{"compound": "Si(100)-(2×1), with one H on each dimer atom", "system": "band of the bend of CH bonded to two C (mixed with the skeletal bend at C bonded to two C and Si; the 8th highest in wavenumber of 9 such; one mode per cell) at the reacting site after the step Si-H* + SiPh(OMe)3 → Si-SiPh(OMe)2* + MeOH, 1.2 nm² cell", "method": "r²SCAN+rVV10", "remark": "not checked against measurements; the product may have lower forms", "IR band intensity per simulation cell (electric field along the surface normal) [km/mol]": 2.5}
{"compound": "gas-phase ligand exchange Rh(acac)(cod) + AlI3 → Rh(cod)I + Al(acac)I2", "system": "acac: acetylacetonate, cod: 1,5-cyclooctadiene", "method": "ωB97X-D3(BJ)", "interatomic distance R(Rh-I) of the newly created bond in the first product [Å]": 2.56, "BO_Mayer(Rh–I) of the new bond in product 1": 0.90, "first product's Hirshfeld charge on rhodium [e]": 0.31, "r(Al–O) for the bond formed in the second product [Å]": 1.80, "Al–O Mayer bond order in the second product (new bond)": 1.59, "Hirshfeld atomic charge of Al in the second reaction product [e]": 0.38}
{"compound": "Si vacancy near the interface of a SiO2 layer on 4H-SiC(1-100)", "system": "4H-SiC, 1.0 Å in from interface 1, bonding 3 C + 1 O", "method": "TASK", "remark": "one site in one model; shallow levels aren't counted; the defect moves or rebonds away from this site; includes a wider rearrangement of the stack", "thermodynamically stable charge state with E_F at the 4H-SiC valence band maximum [e]": 2, "q(E_F = E_C), 4H-SiC [e]": -1}
{"compound": "4H-SiC", "system": "H_i–Ge_Si complex, quasi-cubic Si site, spin moment 1 μB in charge state 0 and 0 μB in charge state -1", "method": "HISS", "remark": "one charge is never the lowest (negative U); the pair isn't bound at some charges; such values missed their lab check", "relaxation energy in charge state 0, from the equilibrium geometry of charge state -1 [eV]": 0.75, "electron–phonon coupling strength (Huang–Rhys factor) in charge state 0, from the geometry of charge state -1": 11, "effective mode energy in charge state 0, one-dimensional 0/-1 configuration coordinate [meV]": 65, "relaxation energy in charge state -1, from the equilibrium geometry of charge state 0 [eV]": 0.83, "electron–phonon coupling strength (Huang–Rhys factor) in charge state -1, from the geometry of charge state 0": 11, "effective mode energy in charge state -1, one-dimensional 0/-1 configuration coordinate [meV]": 72}
{"compound": "CH3OH* → CH2OH* + H* on Rh(211) precovered with 9.4 CO/nm²", "system": "simulation cell of 1.07 nm² in the surface plane", "method": "rev-vdW-DF2", "remark": "this method missed its lab check on clean surfaces' barriers; the barrier may be far too high, as the path may not begin at the reactant's lowest pose", "activation energy from the adsorbed reactant [eV]": 0.95, "transition-state energy relative to the separately adsorbed products [eV]": 0.31, "E_TS(covered) − E_TS(clean), both relative to the gas phase [eV]": 0.56}
{"compound": "Ba- and W-codoped o-Hf0.5Zr0.5O2 (Pca2₁), Ba at 6.25% and W at 6.25% of the cation sublattice", "system": "stress-free boundary conditions, one quasirandom Hf14Zr14Ba2W2O64 simulation cell, whole-cell polarization switching that swaps polar and spacer layers", "method": "LDA", "remark": "the same calculation in r2SCAN+rVV10 missed its lab check; real films switch at far lower fields", "intrinsic E_c from the steepest slope of the path (forward) [MV/cm]": 7.3, "intrinsic switching field from the maximum slope of the energy path, backward [MV/cm]": 10.4}
{"compound": "Si–N bond cleavage in the silicon nitride cluster model Si(NH2)(OH)2-NHSiH3 by HF with HCl in aqueous solution", "system": "3 extra explicit H2O, [preassociated etchant] = 1 M, associative mechanism", "method": "ωB97M-V/SMD//B3LYP-D4", "remark": "this method missed its lab check; probably overstates the barrier, as another protonated group would leave first; rough, as its top isn't a saddle; ωB97M-V's Si-N barriers are far below those from measured etch rates", "ΔE‡_elec(gas) contribution to ΔG‡ (25 °C) [kJ/mol]": 21.4, "continuum solvation component of the Gibbs free energy barrier at 25 °C [kJ/mol]": 24.8, "zero-point correction to the Gibbs free energy barrier at 25 °C [kJ/mol]": -17.2, "thermal enthalpy part of the Gibbs energy barrier at 25 °C [kJ/mol]": 2.1, "ΔG‡ − ΔH‡ at 25 °C (entropic term, −TΔS‡) [kJ/mol]": -6.5}
{"compound": "a-Ga2O3", "system": "O atom (bonded to 3 Ga; 2.42 Å from the defect) at an O vacancy (charge +2; the missing O was bonded to 4 Ga; nearest metals Ga at 2.0 Å, Ga at 2.1 Å, Ga at 2.5 Å, Ga at 2.7 Å and Ga at 3.1 Å)", "method": "HSE06 on r²SCAN geometries", "remark": "such values missed their lab check; a learned potential made the glass", "¹⁷O quadrupolar coupling constant C_Q [MHz]": 6.21}
{"compound": "diffusion of the pair of substitutional B and a vacancy on Si sites in bulk MnP-type NiSi", "method": "r2SCAN", "remark": "not checked against measurements", "E_m [eV]": 0.87}
{"compound": "Sb-doped Σ3 (111)[1-10] symmetric tilt grain boundary of fcc Cu", "system": "solute concentration at the boundary of 1 atom/0.66 nm²", "method": "RPBE", "remark": "only its sign in r2SCAN was checked against measurements", "change in Griffith work of interfacial separation per solute atom (Rice-Wang, negative if embrittling), solute at the energetically preferred site on either fracture surface [eV]": -1.55}
{"compound": "oxygen vacancy with incorporated sulfur near the interface between amorphous Al2O3 and the amorphous InGa3Zn2O8 beneath it", "system": "d_int = 0.3 Å (in a-InGa3Zn2O8, from interface #1)", "method": "HSE06", "remark": "one site in one model; one charge is only metastable; the glass itself may hold the carrier; the passivant doesn't stay bonded at the defect; includes a wider rearrangement of the stack; an unsure charge correction; its depth differs with its charge; this method missed its lab check", "+6/+5 CTL referenced to the VBM of amorphous InGa3Zn2O8 [eV]": 3.20}
{"compound": "t-ZrO2(100) (space group P42/nmc) between N-terminated TiN(111) electrodes in short circuit", "system": "8 cation planes, same lattice as the polar phase, pseudocubic indices, fourfold axis parallel to the film plane along the polar phase's long axis, rock-salt TiN electrodes strained onto the film, abrupt monodomain", "method": "LDA on r²SCAN+rVV10 geometries", "remark": "not checked against measurements; an electrode reconstructed; an electrode reconstructed in the reference capacitor", "energy relative to the same capacitor with the film in the polar phase [meV per formula unit]": 134, "interface-and-field contribution to the energy relative to the polar capacitor [J m⁻²]": 0.97}
{"compound": "bare Co(0001)", "system": "adsorbed atomic N, coverage 1.19 per nm²", "method": "r²SCAN on r²SCAN+rVV10 geometries", "post-adsorption work function φ [eV]": 5.09}
{"compound": "a-In-Ga-O (cation ratio In:Ga = 1:2)", "system": "In atom (bonded to 5 O; 3.82 Å from the defect) at an O vacancy holding one H (charge +1; as H on metal; the missing O was bonded to 3 In and 1 Ga; nearest metals Ga at 1.9 Å, In at 2.1 Å, In at 2.3 Å, In at 2.7 Å and In at 3.6 Å)", "method": "r2SCAN", "remark": "not checked against measurements; a learned potential made the glass; without the cell's charged background, about 0.2 eV higher per unit of positive charge; with the core hole its sign may differ", "initial-state ΔBE(In 1s) vs. the In mean in the defect-free film [eV]": 0.16, "initial-state indium 1s core-electron binding energy minus that of the same atom without the defect [eV]": 0.03}
{"compound": "gallium dangling bond back-bonded to three N atoms with an Cl atom added, near the interface of SiO2 on the polar faces of Al0.25Ga0.75N", "system": "cation-polar (0001) Al0.25Ga0.75N/SiO2 interface #1, site 0.6 Å into Al0.25Ga0.75N", "method": "r2SCAN", "remark": "one site in one model; one charge is only metastable; a lower structure may be missing; the passivant also bonds to other atoms; the passivant doesn't stay bonded at the defect; the defect moves or rebonds away from this site; a nearby site is lower; a lower state of another sort isn't counted; the same calculation in HSE06 missed its lab check", "thermodynamic charge-state transition energy (0/-1) from the valence band top of Al0.25Ga0.75N [eV]": 3.56, "thermodynamic charge-state transition energy (0/-2) from the valence band top of Al0.25Ga0.75N [eV]": 3.42}
{"compound": "aqueous conversion of [Fe(C2H8N2)(OH)(H2O)3]⁺ (distorted octahedral, quintet, ligand bound by 2 amine N) to [Fe(C2H8N2)(OH)(H2O)]⁺ (tetrahedral, quintet, ligand bound by 2 amine N)", "system": "balanced by liquid water; ligand, in any protonation state: ethylenediamine", "method": "r²SCAN-D4/SMD//B3LYP-D4 with no outer waters", "remark": "not checked against measurements", "ΔG° at 25 °C [kJ/mol]": 6.0}
{"compound": "MoF* → Mo* + F* step on Si-terminated Mo3Si(110) carrying a preadsorbed silicon density of 14.8 per nm²", "system": "simulation cell of 1.35 nm² in the surface plane", "method": "RPBE//rev-vdW-DF2", "remark": "the surface itself rearranges; the layer has a lower arrangement that the search missed; the barrier may be too high, as the path starts above the reactants' lowest state; the saddle has no imaginary mode on a rigid slab; a lower path, on which other bonds change too, may exist", "activation energy from the adsorbed reactant [eV]": 1.01}
{"compound": "vacuum-separated HfO2 (-111) slab containing 6 cation layers and constructed from the monoclinic structure (space group P21/c)", "system": "2×1 supercell, non-passivated, 2 La_Hf and 1 V_O in each 87 Å² cell, dopants placed in the interior (middle) layers", "method": "one-shot HSE06 on r²SCAN+rVV10 orbitals and geometries", "remark": "not checked against measurements; the k-mesh can miss a band edge", "ionisation potential referenced to the higher of the two faces' vacuum levels [eV]": 7.61, "ionisation potential referenced to the lower of the two faces' vacuum levels [eV]": 7.20, "electron affinity of the surface with the higher vacuum level [eV]": 2.43, "χ (surface with lower E_vac) [eV]": 2.02, "calculated electronic band gap (counting any surface states) [eV]": 5.2}
{"compound": "a single Mn adatom on monolayer 1T-ZrS2", "method": "transition-state theory on PBEsol with r²SCAN+rVV10's prefactor", "remark": "the same calculation in r2SCAN+rVV10 missed its lab check on barriers; a closer site of lower spin may have been missed", "per-path rate constant for hopping in the lowest-barrier direction at 25 °C [s⁻¹]": 0.0017, "per-path rate constant for hopping in the lowest-barrier direction at 100 °C [s⁻¹]": 2.1, "per-path rate constant for hopping in the lowest-barrier direction at 250 °C [s⁻¹]": 7000, "per-path rate constant for hopping in the lowest-barrier direction at 400 °C [s⁻¹]": 630000}
{"compound": "ScAl7N8", "space_group": "Cm", "system": "Se on N's site, an ordered alloy, on the 2a site with 4 Al neighbours at a mean 1.94 Å", "method": "r²SCAN with HSE06 band edges", "remark": "a further charge may be stable; this method missed its lab check", "most positive stable charge state [e]": 1, "lowest stable charge state [e]": 0.00}
{"compound": "gaseous Mo(NtBu)F2", "system": "name: (tert-butylimido)difluoromolybdenum", "method": "G0W0@ωB97X-D3(BJ)//ωB97X-D3(BJ)", "remark": "not checked against measurements", "negative of the energy of occupied level 25 relative to vacuum, counted from the highest, degenerate levels grouped [eV]": 34.9}
{"compound": "gas-phase dissociative electron attachment e⁻ + TeCl(NHtBu) → Te(NHtBu) + Cl⁻", "method": "PBE0-D3(BJ)//ωB97X-D3(BJ)", "remark": "not checked against measurements", "minimum energy thermochemically required for the reaction at 0 K [eV]": -0.74}
{"compound": "h-BN", "space_group": "P63/mmc", "system": "B_N–Al_B complex, at the measured lattice, charge -1, spin 1/2, about Cs symmetry, nucleus: B with 3 N at 1.53 to 1.59 Å and 1 B at 1.82 Å, 1.82 Å from the atom with the most spin", "method": "r²SCAN on HSE06 geometries", "remark": "in a test radical the isotropic part was over 25% off the all-electron value", "isotropic hyperfine parameter a for ¹¹B [MHz]": -14.9, "axial part b of the boron-11 hyperfine tensor (where A∥ = a + 2b) [MHz]": 2.11}
{"compound": "addition WOCl4(g) + HBr(g) → W(OH)BrCl4(g)", "method": "transition-state theory with Eckart tunneling on CCSD(T)//ωB97X-D3(BJ)", "remark": "not checked against measurements; may be far slower at low pressure; its basis overbinds saddles with such heavy atoms, so the barrier is probably too low", "log10 of the high-pressure-limit rate constant (cm³ molecule⁻¹ s⁻¹) at 100 °C": -26.0, "log10 of the high-pressure-limit rate constant (cm³ molecule⁻¹ s⁻¹) at 200 °C": -23.4, "log10 of the high-pressure-limit rate constant (cm³ molecule⁻¹ s⁻¹) at 300 °C": -21.6, "log10 of the high-pressure-limit rate constant (cm³ molecule⁻¹ s⁻¹) at 400 °C": -20.4}
{"compound": "Ge(001)-2×1 with adsorbed Cl on all spectator sites", "system": "band of the umbrella of SiH3 bonded to Ge (one mode per cell) at the reacting site after the step SiH4(g) → SiH3* + H* (at the two atoms of one dimer (bare Ge and bare Ge)), lateral cell size 2.6 nm²", "method": "rev-vdW-DF2", "remark": "the product may have lower forms", "wave number (harmonic) [cm^-1]": 801}
{"compound": "third transition state in the aqueous cleavage of the Si-N bond of Si(CH3)(NH2)2-NHSiH3 (a cluster model of SiCN) by HO2⁻ (keeping its O-O bond)", "system": "3 further explicit waters, etchant at 1 mol/L, associative path; at this point: Si-N breaks", "method": "B3LYP-D4/C-PCM", "distance between the central Si and the leaving N [Å]": 2.549, "imaginary frequency magnitude [cm^-1]": 90}
{"compound": "aqueous cleavage of the Si-O bond of Si(OSiH3)2(O⁻)-OSiH3 (a cluster model of SiO2 in an alkali) by F⁻", "system": "with 3 extra explicit water molecules and 1 M etchant, via an associative route", "method": "r²SCAN-D4/SMD//B3LYP-D4", "remark": "this method missed its lab check; a structure keeps a stray imaginary mode; continuum solvation is poor at so high a charge", "largest free energy barrier at 25 °C measured from the reactants or any preceding minimum [kJ/mol]": 68.1, "per-bond log10 TST rate (rate in s⁻¹) for 1 M etchant at T = 25 °C": 0.9}
{"compound": "a-In-Zn-O (cation ratio In:Zn = 5:1)", "system": "Zn atom (bonded to 4 O; to 5 O without the defect; 2.25 Å from the defect) at interstitial H (charge -1; as a hydroxyl; nearest metals Zn at 2.2 Å, In at 2.4 Å, In at 2.5 Å, In at 2.7 Å and In at 3.1 Å)", "method": "r2SCAN", "remark": "not checked against measurements; a learned potential made the glass; the structure isn't a minimum in HSE06; it may ionize in a larger cell; metals trap two of the electrons, and in HSE06 such forms are almost never as stable as charge +1; includes a lasting rearrangement of the glass; without the cell's charged background, about 0.2 eV higher per unit of positive charge; with the core hole its sign may differ", "initial-state ΔBE(Zn 1s) vs. the Zn mean in the defect-free film [eV]": 0.23, "initial-state zinc 1s core-electron binding energy minus that of the same atom without the defect [eV]": 0.42}
{"compound": "Al(CH3)2ClF(ads) → Al(CH3)ClF(ads) + CH3(ads) on mixed-terminated (Al/Ru) RuAl(110)", "method": "optB88-vdW//rev-vdW-DF2", "remark": "this method puts whole depositions too far uphill; an adsorbate has partly split", "reaction energy with each species adsorbed separately [eV]": -0.62}
{"compound": "solid Fe2(ptac)4(OEt)2", "system": "molecular crystal, sp. gr. P-1, Z(primitive) = 1", "method": "rev-vdW-DF2", "volumetric mass density [g/cm^3]": 1.442}
{"compound": "formation of Sn(CH2)(CH3)3 and HCl from Sn(CH3)4 and a free Cl atom via gas-phase abstraction", "method": "ωB97X-D3(BJ)", "first product's Hirshfeld charge on tin [e]": 0.51, "r(Cl–H) for the bond formed in the second product [Å]": 1.28, "Cl–H Mayer bond order in the second product (new bond)": 0.99, "Hirshfeld atomic charge of Cl in the second reaction product [e]": -0.13}
{"compound": "gaseous InCl(NMe2)", "system": "name: chloro(dimethylamido)indium", "method": "binary-encounter-Bethe (BEB) theory on G0W0 levels//ωB97X-D3(BJ)", "remark": "this method missed its lab check", "total electron-impact ionization cross section at the peak [Å²]": 16.9}